{"compound": "reaction Ti(Cp)* → Ti* + (Cp)* on Al-terminated Al3Ti(110)", "method": "rev-vdW-DF2", "remark": "this method missed its lab check", "activation energy from the adsorbed reactant [eV]": 2.42}
{"compound": "zincblende InAs", "system": "P replacing In (PIn)", "method": "r2SCAN+rVV10", "net atomic charge of P from Bader analysis, defect charge state +2 [e]": -0.07}
{"compound": "aluminum antimonide (AlSb)", "space_group": "F-43m", "system": "Zr replacing Al (ZrAl)", "method": "DD-RSH-CAM", "nearest-neighbour Zr–Sb distance, charge state +1 [angstrom]": 2.78, "displacement of Zr from the lattice site in charge state +1 [angstrom]": 0.17, "nearest-neighbour Zr–Al distance, charge state -1 [angstrom]": 2.88, "displacement of Zr from the lattice site in charge state -1 [angstrom]": 2.41, "nearest-neighbour Zr–Al distance, charge state -2 [angstrom]": 2.81, "displacement of Zr from the lattice site in charge state -2 [angstrom]": 2.56}
{"compound": "gas-phase dissociation Nb(O)Me → NbO + CH3", "method": "r2SCAN-D4//ωB97X-D3(BJ)", "remark": "not checked against measurements", "D_0 [eV]": 2.45}
{"compound": "Si", "space_group": "Fd-3m", "system": "(111) cleavage with He occupying interstitial sites on the fracture plane, He coverage 1.95 atoms nm⁻² or 1 per 4 primitive 1×1 cells, no net cell charge, cleavage through a 2.36 Å interlayer gap", "method": "r2SCAN meta-GGA", "tensile stress across the cleavage plane when rigidly opened by 2.2 Å [GPa]": 2.36}
{"compound": "B2 AlRu", "space_group": "Pm-3m", "system": "Mn replacing Al (MnAl)", "method": "DFT (PBEsol)", "remark": "not checked against measurements", "formation energy change ΔE_form for a -1.5% hydrostatic change in cell volume [meV]": -25, "formation energy change ΔE_form for a +1.5% hydrostatic change in cell volume [meV]": 25, "strain-induced change in formation energy, (001) biaxial strain of -2% [meV]": -37, "strain-induced change in formation energy, (001) biaxial strain of +2% [meV]": 37, "change in defect formation energy at -1% strain under uniaxial stress along [100] [meV]": -6, "change in defect formation energy at +1% strain under uniaxial stress along [100] [meV]": 6}
{"compound": "gaseous Ir(OH)2⁻", "system": "triplet, anion of: dihydroxoiridium", "method": "PBE0-D3(BJ)//ωB97X-D3(BJ)", "remark": "the singlet is spin-contaminated, so the true gap is probably about twice this", "triplet-to-singlet electronic energy change [eV]": 0.24}
{"compound": "gas-phase reaction AlEt3 + H2S → AlEt2(SH) + C2H6", "method": "CCSD(T)//PBE0-D3(BJ)", "remark": "not checked against measurements", "ΔH(298 K) of reaction [kJ mol⁻¹]": -133.7}
{"compound": "gas-phase dissociation SiMe2(iBu)⁻ → SiMe(iBu)⁻ + CH3", "method": "ωB97M-V//ωB97X-D3(BJ)", "remark": "not checked against measurements", "energy of dissociation at 0 K [eV]": 3.18}
{"compound": "Rh-substituted C54-TiSi2(111) (Si-terminated, one Si → Rh, site depth 3.1 Å)", "system": "lattice parameters a < b < c", "method": "rev-vdW-DF2", "remark": "this method missed its lab check on pure metals; the clean surface is partly reconstructed", "substitution energy of Rh for Si relative to bulk Rh and bulk Si [eV]": 0.23, "E_seg (vs. equivalent site 4.4 Å deep, negative when this site is preferred) [eV]": -0.29}
{"compound": "Si–Si bond rupture on H₂O attack in aqueous medium (silicon represented by the cluster Si(SiH3)2(OH)–SiH3)", "system": "1 further explicit water, in pure water, direct path with no adduct", "method": "ωB97M-V/SMD//B3LYP-D4", "remark": "this method missed its lab check", "contribution of the gas-phase electronic energy to Δ‡G at T = 25 °C [kJ mol⁻¹]": 124.4, "contribution of implicit solvation to the free energy of activation at 25 °C [kJ mol⁻¹]": -33.4, "ZPE part of the Gibbs barrier (25 °C) [kJ mol⁻¹]": 0.4, "thermal enthalpy contribution to the Gibbs free energy of activation at 25 °C [kJ mol⁻¹]": -3.1, "entropic component of the activation free energy (−TΔS, 25 °C) [kJ mol⁻¹]": 42.1}
{"compound": "C2H5SH adsorbed on bare Ti(0001)", "system": "non-dissociative adsorption, θ = 0.84 nm⁻²", "method": "r2SCAN+rVV10", "remark": "the slab's magnetism is unchecked; the slab's magnetism is probably much exaggerated; at best metastable, as a reacted form is lower in r2SCAN+rVV10", "deformation energy of the substrate [eV]": 0.03, "molecular deformation energy on adsorption [eV]": 0.05, "interaction energy between the distorted adsorbate and distorted surface [eV]": -1.58, "change in nonlocal dispersion energy on adsorption [eV]": -0.30}
{"compound": "WF6 precursor or reactant on a fluorinated monoclinic HfO2(-111) surface with 18.3 fluorine atoms per nm²", "system": "non-dissociative adsorption, θ = 0.76 nm⁻²", "method": "RPBE-D3//r2SCAN+rVV10", "remark": "not checked against measurements; the surface is metastable, as it has a lower form; a bond of the surface opens", "electronic adsorption energy ΔE_ads, exothermic negative [eV]": -0.19}
{"compound": "W(100) without adsorbates", "system": "one impact of a neutral 15 eV He atom, normally incident, aimed 1.46 Å from one top-layer W atom and 1.59 Å from another, substrate temperature 0 K, depths relative to the highest substrate atom, negative above it", "method": "r2SCAN molecular dynamics", "remark": "one trajectory, not a mean", "lattice kinetic energy of the slab at time 17.8 fs [eV]": 0.45, "lattice kinetic energy of the slab at time 18.4 fs [eV]": 0.60, "lattice kinetic energy of the slab at time 37 fs [eV]": 2.96, "lattice kinetic energy of the slab at time 56.4 fs [eV]": 4.05, "lattice kinetic energy of the slab at time 70.9 fs [eV]": 3.60, "lattice kinetic energy of the slab at time 84.9 fs [eV]": 2.87}
{"compound": "Al- and Nb-codoped o-Hf0.5Zr0.5O2 (Pca2₁), Al at 12.5% and Nb at 12.5% of the cation sublattice", "system": "at zero stress, single quasirandom Hf12Zr12Al4Nb4O64 supercell without domain walls, tensor axes: 1 long axis, 3 along P (P = 0 in fluorite)", "method": "DFT-LDA", "remark": "not checked against measurements; uncertain, as one strain is very soft; functionals disagree widely", "piezoelectric strain coefficient d33 [pm/V]": -2.5}
{"compound": "amorphous SiO2 with 4.1 OH per nm²", "system": "reaction C2H5O* + H2O → EtOH + OH* at a full inhibitor layer of ethanol (bound by EtOH + OH* → C2H5O* + H2O; 3.4 per nm²), 1.45 nm² cell, gas at 10 Pa", "method": "transition-state theory on ωB97M-V//r2SCAN+rVV10", "remark": "r2SCAN+rVV10 missed its lab check on layers' densities and losses; a lower path may exist; one patch of a glass that a learned potential made; the slab has a lower form", "log10 of the net turnover frequency in s⁻¹ at 150 °C, neglecting competing reactions": -11.9, "log10 of the net turnover frequency in s⁻¹ at 250 °C, neglecting competing reactions": -9.4, "log10 of the net turnover frequency in s⁻¹ at 350 °C, neglecting competing reactions": -7.8, "log10 of the net turnover frequency in s⁻¹ at 450 °C, neglecting competing reactions": -6.6}
{"compound": "silicon vacancy near the interface between SiO2 and Si(001) in model 3", "system": "8.8 Å deep on the Si side of interface 2, 4 Si bonds at the site", "method": "HSE06 hybrid DFT", "remark": "one site in one model; a nearby site is lower; a lower state of another sort isn't counted; the defect moves or rebonds away from this site; the carrier is trapped on other atoms nearby; this method missed its lab check", "effective correlation energy U_eff at charge state -1 [eV]": 0.33}
{"compound": "Cl at a Si site of the [001] Σ5 (210) symmetric tilt grain boundary in C1 (CaF2-type) NiSi2", "system": "X_Si substitutional at the GB, distance to GB plane 1.1 Å, one X atom per 1.30 nm²", "method": "r2SCAN meta-GGA", "remark": "not checked against measurements; the solute relaxes over 1 Å off that site", "segregation energy E_seg (zero: solute substituting in bulk NiSi2, negative: bound) [eV]": -1.65}
{"compound": "Co(CH2CHCH2)(CO)3 + HCOOH → Co(HCOO)(CO)3 + CH3CHCH2 TS (protolysis, gas phase)", "system": "triplet PES", "method": "ωB97X-D3(BJ)", "magnitude of ν_imag [cm^-1]": 875, "sum of Hirshfeld charges on the atoms of the first reactant [e]": 0.13, "integrated spin density on the atoms of reactant 1": 1.94}
{"compound": "gas-phase ion-pair formation e⁻ + GaCl2(dmp) → GaCl(dmp)⁺ + Cl⁻ + e⁻", "system": "dmp: 3-dimethylaminopropyl", "method": "PBE0-D3(BJ)//ωB97X-D3(BJ)", "remark": "not checked against measurements", "thermodynamic energy threshold E_thr at 0 K [eV]": 6.64}
{"compound": "saddle point for the gas-phase NbF5 + SiH(CH3)3 → NbHF4 + SiF(CH3)3 ligand-exchange reaction", "system": "singlet PES", "method": "ωB97X-D3(BJ)", "length of the developing silicon–fluorine bond [angstrom]": 1.94, "Mayer bond order of the forming Si-F bond": 0.46}
{"compound": "amorphous mixed oxide of indium, gallium and zinc in the atomic proportions 5:1:6", "system": "In atom (neighbours O at 2.06, 2.12, 2.15, 2.17, 2.17 and 2.27 Å; nearest metal In at 3.11 Å; 3.91 Å from the defect) at an O vacancy (charge +1; the missing O was bonded to 1 In and 3 Zn; nearest metals Zn at 1.8 Å, In at 2.0 Å, Zn at 2.5 Å, Zn at 2.8 Å and Zn at 3.7 Å)", "method": "LAK on r2SCAN geometries", "remark": "a learned potential made the glass; it may ionize in a larger cell; this form is never the stable one in HSE06", "local s spin magnetization inside the PAW sphere [electrons]": 0.001, "p-electron spin moment of the atom within its PAW sphere [electrons]": 0.001, "d component of the site-projected spin magnetisation (PAW sphere) [electrons]": 0.001}
{"compound": "the reaction CH3CH2CH2CH3* → CH3CH2CH2CH2* + H* on Mo/Si-terminated tetragonal MoSi2(110)", "method": "rev-vdW-DF2", "remark": "this method missed its lab check", "activation energy from the adsorbed reactant [eV]": 1.01, "transition-state energy relative to the gas-phase reactant [eV]": 0.45}
{"compound": "gaseous Ag2(thd)2(PEt3)2", "system": "from the crystal with space group P-1, 2 formula units per primitive cell", "method": "rev-vdW-DF2", "total dipole moment [D]": 4.12, "mean r(Ag–O) [angstrom]": 2.236, "mean r(Ag–P) [angstrom]": 2.312, "mean Ag-Ag bond length [Å]": 2.900}
{"compound": "KNa2", "space_group": "P63/mmc", "system": "r2SCAN structure", "method": "r2SCAN + Boltzmann transport with a constant mean free path", "remark": "this method missed its lab check; a lower, magnetic state may exist; the bands' parts of the mean Hall coefficient nearly cancel, so unequal scattering could change even its sign", "295 K ordinary Hall coeff. (low field, B along a, − for electrons, + for holes) [×10⁻¹⁰ m³/C]": -3.69, "weak-field ordinary Hall constant at 295 K for a c-axis field (positive if hole-like) [×10⁻¹⁰ m³/C]": -1.92, "low-field ordinary Hall constant at 295 K, averaged over field directions (positive if hole-like) [×10⁻¹⁰ m³/C]": -3.10}
{"compound": "perovskite SrTiO3 with 1 Sc for Ti and 1 Nb for Ti in 8 formula units", "system": "lowest arrangement found, stress-free, space group P1, pseudocubic axes a ≤ b ≤ c", "method": "r2SCAN+rVV10", "remark": "this method missed its lab check; functionals give different space groups; the cell is polar, so this may be a frozen ferroelectric's response; omits the quantum motion that keeps real SrTiO3 non-polar", "soft-mode frequency (E ∥ a) [cm^-1]": 134, "soft phonon frequency for polarization along b [cm^-1]": 44, "frequency of the c-polarised soft phonon [cm^-1]": 44, "ratio of the soft-mode dielectric strength to the ionic permittivity along a": 0.26, "ratio of the soft-mode dielectric strength to the ionic permittivity along b": 0.13, "soft-mode fraction of the ionic dielectric constant along c": 0.11}
{"compound": "an O vacancy near the interface of amorphous HfO2 on amorphous SiO2", "system": "5.4 Å into the amorphous SiO2 from interface 1, total charge 0, reaction: Si-Si + H2 → Si-H + H-Si", "method": "HSE06 hybrid DFT", "remark": "one path at one site in one model; the products have a lower arrangement; not checked against measurements", "energy of the transition state relative to the final state [eV]": 1.80, "reaction energy [eV]": 1.59}
{"compound": "reaction Nb(O)H(g) → NbO(g) + H(g)", "method": "PBE0-D3(BJ)//ωB97X-D3(BJ)", "remark": "not checked against measurements", "D_0 [eV]": 2.58}
{"compound": "one C atom replacing one Sc atom 2.6 Å under the Sc-terminated (010) face of ScSi", "system": "axes c < a < b, C relaxes off the site", "method": "rev-vdW-DF2", "remark": "this method missed its lab check on pure metals; run without spin, though it may be magnetic; metastable, as the impurity lies lower away from the site", "formation energy of substitutional C at the Sc site with respect to CH4(g) − 2 H2(g) and Sc(s) [eV]": 5.61}
{"compound": "β-Si3N4(0001), surface coverage 6.0 NH2 nm⁻² and 6.0 NH nm⁻²", "system": "reaction N-H* + SiH2(NHtBu)2 → N-SiH2(NHtBu)* + tBuNH2 (first ligand exchange), A = 1.50 nm² per surface cell", "method": "r2SCAN+rVV10", "transition-state interatomic distance of the H–N bond made in the reaction [angstrom]": 1.36, "transition-state interatomic distance of the Si–N bond made in the reaction [angstrom]": 1.89, "transition-state interatomic distance of the N–H bond broken in the reaction [angstrom]": 1.23, "transition-state interatomic distance of the Si–N bond broken in the reaction [angstrom]": 2.01, "lower bound on the magnitude of the imaginary frequency at the transition state [cm^-1]": 1069}
{"compound": "a Ge dangling bond (backed by two Si and one Ge) near the interface of SiO2 on relaxed Si0.5Ge0.5(001)", "system": "0.9 Å into the Si0.5Ge0.5 from interface 1, total charge 0, reaction: Ge• + H2O → Ge-OH + H", "method": "RPBE + transition-state theory with a kT/h prefactor", "remark": "one path at one site in one model; the released atom ends up bonded, not free; not checked against measurements", "decadic logarithm of the forward rate constant in 1/s, corrected for zero-point energy, at 125 °C": 4.7, "decadic logarithm of the forward rate constant in 1/s, corrected for zero-point energy, at 400 °C": 8.3}
{"compound": "the gas-phase dissociative ionization e⁻ + ZrCl(NMe2) → Zr(NMe2) + Cl⁺ + 2 e⁻", "method": "PBE0-D3(BJ)//ωB97X-D3(BJ)", "remark": "not checked against measurements; a ground state's spin is unsure", "thermodynamic energy threshold E_thr at 0 K [eV]": 18.38}